DFT results

Task: estimate the rev-vdW-DF2 result for the reaction Ru(tmm)(CO)3* → Ru(tmm)(CO)2* + CO* on Ru(10-15) (tmm: trimethylenemethane) (remark: an earlier saddle may be higher; it probably has a faster way to split; the saddle is mainly another motion than the bond's breaking).
Answer: Ru-O distance in the transition state (breaking bond) 2.39 Å, magnitude of the transition state's imaginary frequency (rigid slab) 42 cm-1, net Bader charge on the adsorbate in the transition state -1.52 e and zero-point correction to the forward barrier -0.06 eV